Simulation summary

optB88-vdW run on hcp Sc (space group P6₃/mmc) finished: ⟨vF⟩ = 2.326 10⁵ m/s
DFT-PBEsol run on B2 BePd (space group Pm3̄m) (remark: doubtful) finished: ⟨vF⟩ = 6.051 10⁵ m/s
WC+SOC run on NiAs-type TiAs (remark: doubtful) finished: ⟨vF⟩ = 2.711 10⁵ m/s
DFT-PBEsol run on D022 VAl₃ (space group I4/mmm), ε_biax = +3% in the (001) plane finished: ⟨vF⟩ = 2.079 10⁵ m/s, energy relative to the unstrained structure = 23.76 meV per atom, average in-plane stress (tensile positive) = 8.233 GPa
DFT (LDA) run on CaPb3 (space group Pm-3m) (remark: doubtful) finished: ⟨vF⟩ = 5.596 10⁵ m/s
DFT-PBE run on hexagonal close-packed Re, ε_biax = +2.4% in the (0001) plane (remark: doubtful) finished: ⟨vF⟩ = 4.356 10⁵ m/s
DFT-PBEsol run on hcp Mg finished: ⟨vF⟩ = 10.38 10⁵ m/s, Drude plasma energy ħω_p averaged over directions = 7.748 eV, basal-plane Drude plasma energy ħω_p = 7.513 eV, ωp ∥ c = 8.198 eV, directionally averaged resistivity–mean free path product = 9.503 10⁻¹⁶ Ω m², resistivity–mean free path product in the basal plane = 9.891 10⁻¹⁶ Ω m²
vdW-DF run on B19 MoIr (space group Pmma) finished: ⟨vF⟩ = 5.424 10⁵ m/s
DFT-PBEsol run on AgMo (space group P4/nmm) (remark: doubtful) finished: ⟨vF⟩ = 4.101 10⁵ m/s
DFT-PBE run on W₃Ni (space group Pm3̄m) (remark: doubtful) finished: ⟨vF⟩ = 4.709 10⁵ m/s
LDA (VWN) run on hcp Y (space group P6₃/mmc) (remark: doubtful) finished: ⟨vF⟩ = 2.627 10⁵ m/s
DFT-PBE run on B2 CoAl (space group Pm-3m) (remark: doubtful) finished: ⟨vF⟩ = 3.122 10⁵ m/s